{"compound": "Ca3YZr2N6", "space_group": "C2/m", "method": "DFT (LDA)", "density of states within about 0.4 eV of the Fermi energy [states/eV per atom]": 0.561}
{"compound": "LaNpAu4Ge4", "space_group": "Cmmm", "method": "DFT-r2SCAN", "remark": "doubtful: the cell and its end members may not have kept one structure", "mixing enthalpy with respect to I4/mmm NpAu2Ge2 and I4/mmm LaAu2Ge2 [meV atom⁻¹]": 263.5}
{"compound": "Au2Cu", "space_group": "I4/mmm", "system": "point defect Ni_Au, 1/18 substitution", "method": "DFT (LDA)", "remark": "doubtful: it includes the strain energy of another functional's geometry", "substitutional energy [eV]": 0.27}
{"compound": "La2Sb", "space_group": "Pnma", "system": "(001) surface, 10.5 Å film", "method": "DFT-r2SCAN", "density of states within about 0.2 eV of the Fermi energy [states/eV per atom]": 1.108}